First-principles data

[Pb(C2H3N3)(H2O)5]²⁺ complex in water, distorted pentagonal pyramidal, singlet, ligand bound by 1 ring N, protonated at ring N; ligand, in any protonation state: 1,2,4-triazole
functional: B3LYP-D4/C-PCM with no outer waters
bond length from Pb to the ligand's ring N: 2.461 Å
shortest bond length from Pb to water: 2.654 Å
longest bond length from Pb to water: 2.716 Å

aqueous species Pb(C3H4N2)(OH)(H2O)2⁺, seesaw, singlet, ligand bound by 1 ring N, protonated at ring N; ligand, in any protonation state: imidazole
functional: B3LYP-D4/C-PCM with no outer waters
bond length from Pb to the ligand's ring N: 2.456 Å
bond length from Pb to hydroxide: 2.232 Å
shortest bond length from Pb to water: 2.637 Å
longest bond length from Pb to water: 2.655 Å

aqueous species Pb(C2H2N3)(H2O)3⁺, distorted seesaw, singlet, ligand bound by 1 ring N; ligand, in any protonation state: 1,2,4-triazole
functional: B3LYP-D4/C-PCM with no outer waters
bond length from Pb to the ligand's ring N: 2.399 Å
shortest bond length from Pb to water: 2.477 Å
longest bond length from Pb to water: 2.610 Å